formula & symmetry & method & remark & result \\
\hline
Ge2BiSb3Te8 & Pm & HSE06@PBE & doubtful: the step to a band edge, which was taken from another method's bands, may not hold here & calculated energy band gap 0.4 eV \\
Pd2GeSi & P21, no. 4 & PET-MAD-S 1.6 (machine-learned potential) & without LO-TO splitting & maximum zone-center phonon frequency (no LO-TO splitting) 325 cm^-1 \\